First-principles data

formula & space group & functional & result \\
\hline
ZnRbCsBr$_{4}$ & P2$_{1}$/m & r2SCAN+rVV10 & effective mass of electrons along the crystallographic b axis 0.36 m0; effective electron mass at 17° to the c direction 0.37 m0; effective mass of electrons at an angle of 17° to the normal of the (100) plane 0.43 m0 \\
C$_{13}$H$_{15}$N$_{5}$O$_{2}$S & P$\bar{1}$ & r2SCAN+rVV10 & m$_{e}$* (5° from [100]) 8.1 m0; effective electron mass at 7° to the b* axis 12 m0 \\
C$_{7}$H$_{6}$N$_{4}$NiS$_{2}$ & P2$_{1}$/c & r2SCAN+rVV10 & effective mass of electrons along the crystallographic b axis 13 m0 \\
RbSn(SO4)2 & P-3 & DFT (r2SCAN) & effective mass of electrons in the (001) plane 1.7 m0; electron mass parallel to the c-axis 2.5 m0 \\
TiNa$_{2}$RbF$_{6}$ & Pnnm & r2SCAN+U & electron effective mass along a 31 m0 \\
Cs3NdCr3O12 & C2/c & DFT (r2SCAN) & electron mass parallel to the c-axis 35 m0; effective mass of electrons along the crystallographic b axis 39 m0 \\
RhCo$_{2}$S$_{4}$ & Imma & DFT (r2SCAN) & electron effective mass along a 0.73 m0; electron mass parallel to the c-axis 0.92 m0; effective mass of electrons along the crystallographic b axis 1.7 m0 \\
C$_{20}$H$_{10}$ClFN$_{2}$O & P$\bar{1}$ & r2SCAN+rVV10 & m$_{e}$* (2° from [100]) 3.0 m0; effective electron mass at 10° to the b* axis 29 m0 \\
MoO2(TeO3) & P21/c & r2SCAN+rVV10 & electron effective mass along [101] 1.7 m0; conduction-band effective mass at 11° from [10$\bar{1}$] 3.1 m0; effective mass of electrons along the crystallographic b axis 9.1 m0 \\
RhCoCsS$_{3}$ & P2$_{1}$/m & DFT (r2SCAN) & effective electron mass at 3° to the c direction 2.2 m0; effective mass of electrons along the crystallographic b axis 6.2 m0; effective mass of electrons at an angle of 3° to the normal of the (100) plane 18 m0 \\
C$_{11}$H$_{12}$N$_{2}$O$_{2}$ & P$\bar{1}$ & r2SCAN+rVV10 & conduction-band effective mass at 11° from [011] 29 m0 \\
IrAsCl₂ & P3m1, trigonal & r2SCAN+rVV10 & effective mass of electrons in the (001) plane 0.64 m0; electron mass parallel to the c-axis 0.78 m0 \\
Rb3SrCa2Cl9 & P-3m1 & r2SCAN+rVV10 & effective mass of electrons in the (001) plane 0.45 m0; electron mass parallel to the c-axis 0.44 m0 \\
ZnGe$_{2}$Cl$_{6}$ & C2/c & r2SCAN+rVV10 & effective electron mass at 2° to the c direction 0.34 m0; effective mass of electrons at an angle of 2° to the normal of the (100) plane 2.6 m0; effective mass of electrons along the crystallographic b axis 5.2 m0 \\
Os2OF8 & C2/m & r2SCAN+rVV10 & electron effective mass along a direction 4° from the reciprocal axis c* 2.4 m0; m$_{e}$* (4° from [100]) 34 m0 \\
C$_{13}$H$_{10}$NO$_{2}$P & C2 & r2SCAN+rVV10 & effective mass of electrons along the crystallographic b axis 3.2 m0; conduction-band effective mass at 19° from [10$\bar{1}$] 41 m0 \\
CoCrO$_{4}$·H$_{2}$O & C2/c & r2SCAN+U & conduction-band effective mass at 4° from [101] 3.5 m0; conduction-band effective mass at 2° from [10$\bar{1}$] 3.7 m0; effective mass of electrons along the crystallographic b axis 3.9 m0 \\
SrCdTc₂O₈ & I4̄, tetragonal & DFT (r2SCAN) & effective mass of electrons in the (001) plane 2.1 m0; electron mass parallel to the c-axis 0.70 m0 \\
C22H16N2O8 & P-1 & r2SCAN+rVV10 & electron effective mass along a 3.5 m0; electron effective mass along a direction 5° from the reciprocal axis c* 19 m0 \\
K2TlAsF6 & P1 & DFT (r2SCAN) & conduction-band effective mass at 3° from [10$\bar{1}$] 0.68 m0; effective electron mass at 21° to the b* axis 1.4 m0; conduction-band effective mass at 2° from [111] 1.8 m0 \\
C$_{16}$H$_{26}$Cl$_{2}$N$_{2}$O$_{16}$ & P$\bar{1}$ & r2SCAN+rVV10 & conduction-band effective mass at 15° from [1$\bar{1}$0] 7.4 m0; conduction-band effective mass at 10° from [110] 17 m0; electron effective mass along a direction 16° from the reciprocal axis c* 22 m0 \\
Nd2MgRuO6 & P21/c & DFT (r2SCAN) & effective mass of electrons at an angle of 14° to the normal of the (100) plane 9.3 m0; effective electron mass at 14° to the c direction 12 m0; effective mass of electrons along the crystallographic b axis 20 m0 \\
SrBr2 & Pnma & r2SCAN+rVV10 & electron mass parallel to the c-axis 0.33 m0; effective mass of electrons along the crystallographic b axis 0.35 m0; electron effective mass along a 0.36 m0 \\
InGaS3 & Cmc21 & r2SCAN+rVV10 & electron effective mass along a 0.24 m0; electron mass parallel to the c-axis 0.27 m0; effective mass of electrons along the crystallographic b axis 0.28 m0 \\
PdZn$_{2}$Rb$_{3}$F$_{9}$ & P$\bar{3}$m1 & DFT (r2SCAN) & effective mass of electrons in the (001) plane 2.6 m0; electron mass parallel to the c-axis 4.9 m0 \\
La$_{2}$C$_{3}$N$_{6}$ & R$\bar{3}$c & DFT (r2SCAN) & effective mass of electrons in the (001) plane 1.8 m0; electron mass parallel to the c-axis 1.3 m0 \\
NpPb$_{2}$RbCl$_{8}$ & Pmmm & r2SCAN+rVV10 & electron effective mass along a 11 m0; effective mass of electrons along the crystallographic b axis 29 m0 \\
Pr$_{2}$CN$_{3}$Br & Cmmm & DFT (r2SCAN) & effective mass of electrons along the crystallographic b axis 0.58 m0; electron mass parallel to the c-axis 0.76 m0; electron effective mass along a 0.85 m0 \\
UY$_{3}$Cs$_{4}$Te$_{8}$ & R$\bar{3}$m & r2SCAN+rVV10 & effective mass of electrons in the (001) plane 0.43 m0; electron mass parallel to the c-axis 0.62 m0 \\
PuP2O6F2 & C2/m & r2SCAN+rVV10 & electron effective mass along a 8.5 m0; effective mass of electrons along the crystallographic b axis 17 m0 \\
MnZn$_{2}$Br$_{6}$ & Ibam & r2SCAN+U+rVV10 & electron effective mass along a 0.37 m0; electron mass parallel to the c-axis 0.39 m0; effective mass of electrons along the crystallographic b axis 0.44 m0 \\
Zn$_{2}$CaP$_{2}$ & P$\bar{3}$m1 & DFT (r2SCAN) & effective mass of electrons in the (001) plane 0.25 m0; electron mass parallel to the c-axis 1.4 m0 \\